Cu (copper) (space group Fm-3m, No. 225), ordered alloy with Ti substituting for 1 of 16 Cu atoms, neutral Im-3m Cu15Ti cell by GGA-PBEsol => mean a-axis lattice parameter in terms of the host cell 3.596 Å
Mo (molybdenum) (space group Im-3m, No. 229), ordered alloy with Ge substituting for 1 of 16 Mo atoms, uncharged Mo15Ge ordered cell, symmetry Pm-3m by r²SCAN => mean a-axis lattice parameter in terms of the host cell 3.145 Å
Ge (germanium) (space group Fd-3m, No. 227), ordered alloy with Sb substituting for 1 of 16 Ge atoms, charge-neutral Ge15Sb cell with R3m symmetry by r²SCAN => mean a-axis lattice parameter in terms of the host cell 5.768 Å